Crystal & Space group & Theory & Result \\
\hline
tetragonal Ag$_{3}$PSe$_{4}$ & #121 & DFT-PBEsol & max. Γ phonon freq. (computed cell) 366.5 cm-1 \\
HfPt2Pb & P4/mmm & PET-OMat-S (machine-learned potential) & volume 19.6 Å³ per atom \\